DFT results

Calculations on a two-dimensional crystal of InGa$_5$Te$_6$ (Cm) (2L) with DFT-LDA yield an ionization potential (IP) of 4.91 eV.
Calculations on a neutral Cs vacancy (V_Cs) in AlNaCs2Cl6 (No. 225) (30-atom supercell, elemental reference states) with DFT (PBEsol) yield a formation enthalpy of 5.46 eV.
With PBEsol+D3, we obtain for the (100) face of Mg$_2$SnO$_4$ (Pbam) (t$_{film}$ = 10.4 Å) an ionization potential (IP) of 6.47 eV.
Calculations on the (0001) face of Li$_3$Ag (P6$_3$/mmc) (t$_{film}$ = 7.0 Å) with DFT (PBEsol) yield a calculated band gap of 0.00 eV.
Calculations on neutral cobalt on the molybdenum site in TaMoCo$_4$ (F-43m) (24-atom cell, chemical potentials of the pure elements) with DFT (PBEsol) yield a formation enthalpy of 0.25 eV.
With DFT (PBE), we obtain for the (100) face of LaSi$_2$NbO$_8$ (I-4m2) (t$_{film}$ = 3.5 Å) an electron affinity of 5.39 eV.
Calculations on a two-dimensional crystal of WSSe (P3m1) (4L) with HSE03 (remark: doubtful) yield an electron affinity of 3.28 eV.
Calculations on a two-dimensional crystal of WMoTe$_4$ (Pmmn) (1L) with HSE06@PBE yield an electron affinity of 3.38 eV.
With DFT-LDA, we obtain for the (010) surface of Y2Sc3AlN6 (C2/m) (9.7 Å film) an electron affinity of 2.02 eV.
With DFT-LDA, we obtain for Lu2LaYB16 (Pm) an average DOS within approximately ±0.4 eV of the Fermi level of 0.116 states/eV per atom.
With DFT (PBE), we obtain for a two-dimensional crystal of Mo$_4$Se$_4$TeS$_3$ a ⟨d$_{NN}$⟩ of 2.520 angstrom, a thickness t measured between outermost atomic centres of 3.772 angstrom, a cell parameter a of 6.532 angstrom, a b of 11.77 angstrom, an average bond length from Te to its 3 closest atoms of 2.791 angstrom and an average bond length from S to its 3 closest atoms of 2.500 angstrom.
Calculations on the (100) face of YCuAs$_2$ (P4/nmm) (t$_{film}$ = 3.9 Å) with r2SCAN meta-GGA (remark: doubtful) yield an average DOS within approximately ±0.2 eV of the Fermi level of 0.196 states/eV per atom.